DFT results

Within r2SCAN meta-GGA, lutetium nickel borocarbide in I4/mmm, no. 139 (+1.5% uniaxial deformation along [001]) is found to have a mean strain normal to the load axis of -0.376 %. Gd₃ZrO in P4̄m2, no. 115 (-4.5% uniaxial deformation along [001]) was studied in DFT (PBEsol), where its mean strain normal to the load axis equals 1.620 %. Within r2SCAN meta-GGA, Th₂N₂Se in P3̄m1, no. 164 (+1% uniaxial deformation along [11̄00]) is found to have a mean strain normal to the load axis of -0.312 %. Within r2SCAN meta-GGA, In2SnS in I-42d (+0.75% uniaxial strain along [110]) is found to have a mean strain normal to the load axis of -0.215 %. Hg5SSeTe3 in R3m (+1% uniaxial strain along [0001]) was studied in r2SCAN meta-GGA, where its mean strain normal to the load axis equals -0.304 %. Within r2SCAN meta-GGA, Ba₂AuCu in R3m, no. 160 (+1.2% uniaxial deformation along [11̄00]) is found to have a mean strain normal to the load axis of -0.351 %. La₂PdCuGe₂ in P6̄m2, no. 187 (+0.8% uniaxial deformation along [11̄00]) was studied in r2SCAN meta-GGA, where its mean strain normal to the load axis equals -0.265 %. Within r2SCAN meta-GGA, Fe₅Ni in P4/mmm, no. 123 (-1.5% uniaxial deformation along [001]) (remark: not the ground state) is found to have a mean strain normal to the load axis of 0.569 %.